When a free-standing (101) film of 5 cation layers cut from tetragonal (P42/nmc) HfO2 (indexed on a 3.6 × 3.6 × 5.2 Å cell, with 4 H2O taken up on each face per 45 Å² cell) is calculated with r2SCAN+rVV10 (remark: not checked against measurements; it may have no barrier to the lower form; some molecules are loosely bound and turn easily; sensitive to the arrangement of H; only metastable), the mean bond length of O bound to 2 cations (at the face with the lower vacuum level) is 2.03 Å, the mean Bader charge of O bound to 2 cations (at the face with the lower vacuum level) is -1.30 e, the mean bond length of O bound to 3 cations (at the face with the lower vacuum level) is 2.11 Å, the mean Bader charge of O bound to 3 cations (at the face with the lower vacuum level) is -1.32 e, the mean bond length of O bound to 4 cations (at the face with the lower vacuum level) is 2.18 Å and the mean Bader charge of O bound to 4 cations (at the face with the lower vacuum level) is -1.33 e. We ran r2SCAN+rVV10 on a freestanding Hf₀.₅Zr₀.₅O₂ membrane with (001) faces and 6 cation layers, derived from the polar oIII polymorph (Pca2_1) (polar axis c, Hf and Zr in alternate planes, with 1 × (O replaced by N on the positive face and O replaced by F on the negative face) per 26 Å² cell) (remark: not checked against measurements) and found that its mean bond length of O bound to 2 cations (at the polarization's positive face) is 1.97 Å, its mean Bader charge of O bound to 2 cations (at the polarization's positive face) is -1.23 e, its mean bond length of O bound to 4 cations (at the polarization's positive face) is 2.20 Å and its mean Bader charge of O bound to 4 cations (at the polarization's positive face) is -1.37 e. We ran r2SCAN+rVV10 on a freestanding (011)-oriented monoclinic ZrO₂ (P21/c) thin film with a thickness of 8 cation layers (adsorbate-free) (remark: not checked against measurements) and found that its mean bond length of O bound to 2 cations (at the surface) is 1.98 Å, its mean Bader charge of O bound to 2 cations (at the surface) is -1.21 e, its mean bond length of O bound to 3 cations (at the surface) is 2.14 Å and its mean Bader charge of O bound to 3 cations (at the surface) is -1.33 e.